DFT results

| Crystal | Space group | Case | Theory | Remark | Result |
|---|---|---|---|---|---|
| tin(IV) sulfide | P3̄m1, trigonal | 1T, tension along [0001], other stresses relaxed | r2SCAN+rVV10 | - | gap between the layers (at 0% tensile strain) 3.029 Å; gap between the layers (at 1% tensile strain) 3.085 Å; gap between the layers (at 2.5% tensile strain) 3.169 Å; gap between the layers (at 5% tensile strain) 3.313 Å; gap between the layers (at 7.5% tensile strain) 3.459 Å; gap between the layers (at 8.8% tensile strain) 3.532 Å |
| hydroxylated monoclinic ZrO2(-111), with 4.5 bridging OH per nm² | - | N atom (bonded to 2 C and Hf, and to Zr of the surface; one of 2 alike) of intact adsorbed Hf(NMe2)4, coverage 0.75 per nm² | HSE06 ΔSCF on r2SCAN+rVV10 geometries | its lab check passed, but had no case like this; a bond of the surface opens | N 1s BE (vs. E_vac of the adsorbate-free surface, one-point calibration to experiment) 402.48 eV |
| gas-phase dissociative electron attachment e⁻ + Ti(OMe)4(NHMe2) → Ti(OMe)3(NHMe2)⁻ + OCH3 | - | - | PBE0-D3(BJ)//ωB97X-D3(BJ) | not checked against measurements; a ground state's spin is unsure | minimum energy thermochemically required for the reaction at 0 K 4.10 eV |
| aqueous-phase scission of the germanium–oxygen bond in GeH(SiH₃)₂-OH (a molecular model for SiGe) by HCl | - | microsolvated by 3 additional H2O, c(preassociated etchant) = 1 mol/L, associative path | PBE0-D3(BJ)/SMD//B3LYP-D4 | this method missed its lab check; the change with temperature is unreliable | lg(k/s⁻¹) per bond from Eyring theory at 80 °C and c(preassociated etchant) = 1 mol/L 8.8 |